DFT results

With HSE06, we obtain for a substitutional manganese impurity at the iron site (Mn<sub>Fe</sub>) in Ca<sub>2</sub>FeSbO<sub>6</sub> in P2<sub>1</sub>/c (1 in 4) (remark: not the ground state) a calculated largest energy gap near the Fermi level of 2.439 eV, a calculated HOMO-LUMO gap of 2.439 eV, a net magnetic moment of the simulation cell (spin only) of 19 μB and a max. atomic spin moment m<sub>s</sub> of 4.188 μB.
Calculations on a neutral phosphorus interstitial (P<sub>i</sub>) in In<sub>5</sub>AlP<sub>6</sub> in C2 (36-atom cell) with HSE06 yield a calculated largest energy gap near the Fermi level of 0.877 eV, a calculated HOMO-LUMO gap of 0.877 eV, a net magnetic moment of the simulation cell (spin only) of 1 μB and a max. atomic spin moment m<sub>s</sub> of 0.261 μB.
With HSE06, we obtain for a substitutional nitrogen impurity at the oxygen site (N<sub>O</sub>) (site 2 of 2) in Na<sub>2</sub>TiTeO<sub>6</sub> in R3 (1 in 18) a calculated largest energy gap near the Fermi level of 2.521 eV, a calculated HOMO-LUMO gap of 2.521 eV, a net magnetic moment of the simulation cell (spin only) of 1 μB and a max. atomic spin moment m<sub>s</sub> of 0.725 μB.
With HSE06, we obtain for BeAg₂SiSe₄ in I4̄ a calculated largest energy gap near the Fermi level of 2.492 eV and a calculated HOMO-LUMO gap of 2.492 eV.